Computed values

According to r²SCAN, Hf on Al's site next to interstitial N in wurtzite AlN (P63mc) (charge 0) (remark: such values missed their lab check) has an initial-state ΔBE(N 1s) vs. defect-free crystal (single atom at r = 1.0 Å from defect center) of 0.24 eV, an initial-state ΔBE(N 1s) vs. defect-free crystal (single atom at r = 1.5 Å from defect center) of 0.24 eV, an initial-state ΔBE(N 1s) vs. defect-free crystal (single atom at r = 2.3 Å from defect center) of -0.12 eV, an initial-state ΔBE(N 1s) vs. defect-free crystal (single atom at r = 2.4 Å from defect center) of 0.14 eV, an initial-state ΔBE(N 1s) vs. defect-free crystal (single atom at r = 2.8 Å from defect center) of -0.12 eV and an initial-state N 1s BE shift vs. pristine bulk (one atom at 3.1 Å from the defect center, lower-valued of 2 distinct environments there) of -0.38 eV.